| formula | case | functional | remark | specific resistance added to the clean boundary's [fΩ m²] | specific resistance [fΩ m²] | mean electron reflection probability [%] | Landauer conductance per area [×10¹⁵ S/m²] |
|---|---|---|---|---|---|---|---|
| N at the Σ3 (112) coherent twin (symmetric tilt about [1-10]) in bcc Mo | interstitial site, solute coverage 8.22 atoms/nm² | PBEsol + Landauer transport | the same calculation in r2SCAN missed its lab check on pure metals' clean boundaries | 0.41 | 1.05 | 56.6 | 0.5380 |
| fcc Rh Σ5 (210)[001] symmetric tilt grain boundary with Co segregant | on Rh sites, solute coverage 1.24 atoms/nm² | PBEsol + Landauer transport | the same calculation in r2SCAN missed its lab check on pure metals' clean boundaries; what a magnetic solute adds depends strongly on the functional; may not be converged | 0.029 | 0.346 | 44.8 | 1.293 |
| Sn at a (11-21)[1-100] STGB in hcp Ru | on Ru sites, solute coverage 1.19 atoms/nm² | r2SCAN + Landauer transport | this method missed its lab check on pure metals' clean boundaries; may not be converged | 0.117 | 0.513 | 44.5 | 0.8684 |
| symmetric Σ5 [001] tilt grain boundary on the (310) plane of CsCl-type NiAl containing Mg in place of Ni | solute coverage 3.86 atoms/nm² | r2SCAN + Landauer transport | this method missed its lab check on pure metals' clean boundaries; the solute changed the boundary's structure; may not be converged | 0.343 | 0.918 | 47.9 | 0.5217 |
| fcc Ir Σ5 (210)[001] symmetric tilt grain boundary with F segregant | on Ir sites, solute coverage 3.03 atoms/nm² | PBEsol+SOC + Landauer transport | the same calculation in r2SCAN missed its lab check on pure metals' clean boundaries; the solute changed the boundary's structure; may not be converged | 0.289 | 0.787 | 60.6 | 0.7701 |
| Cl at the asymmetric grain boundary (Σ75, 52.2°, (3 -4 0)/(2 -11 10)) in face-centered cubic Cu | energetically lowest configuration sampled, 2.09 solute atoms per square nanometre | LAK + Landauer transport | the same calculation in r2SCAN missed its lab check on pure metals' clean boundaries; the solute changed the boundary's structure | 0.24 | 0.441 | 34.0 | 0.7699 |
| Mn substituting for Cu at the (101)[010] symmetric tilt grain boundary in θ-CuAl2 | solute coverage 1.08 atoms/nm² | PBEsol + Landauer transport | the same calculation in r2SCAN missed its lab check on pure metals' clean boundaries; a lower structure of the clean boundary exists; the solute hardly binds there; the solute's site lies off the boundary plane; what a magnetic solute adds depends strongly on the functional; the functionals differ on the solute's moment; may not be converged | 0.119 | 0.757 | 43.4 | 0.5730 |
| Si substituting for Al at the Σ9 (221)[1-10] symmetric tilt grain boundary in CsCl-type RuAl | 3.75 solute atoms per nm² | PBEsol + Landauer transport | the same calculation in r2SCAN missed its lab check on pure metals' clean boundaries; may not be converged | 0.012 | 0.831 | 53.4 | 0.6427 |